Calculated properties

Crystal & Space group & Functional & Result \\
\hline
Mg2Pt3Ge & R-3m & r²SCAN & unscreened Drude plasma frequency ħω_p 4.19 eV; smallest principal Drude plasma energy ħω_p 2.98 eV; energy of the lowest plasmon mode 16.28 eV; LSPR quality factor −ε′/ε″ (λ = 633 nm) 0.23; solar absorptance α$_s$ (opaque) 39 %; luminous transmittance of a 10 nm thick film 21 % \\
tetragonal NbV$_2$Ru & P4/mmm & r²SCAN & Nb 4d orbital occupancy per atom 4.5; occupied Nb 4d band centre relative to E$_F$ -2.20 eV; V 3d orbital occupancy per atom 3.8; occupied V 3d band centre relative to E$_F$ -1.90 eV; Ru 4d orbital occupancy per atom 7.3; occupied Ru 4d band centre relative to E$_F$ -3.06 eV \\